Compound & Symmetry & System & Functional & Calculated band-gap energy [eV] \\
\hline
FeCo2Ni & C2/m & -1.5% uniaxial strain along [010] & LDA & 0.00 \\